Computed values

DFT (r2SCAN) predicts that tetragonal TlIn30TcO32 (#99) has a density of 6.03 g/cm³, an energy above competing phases of 56 meV/atom and a cohesive energy of 4.17 eV/atom.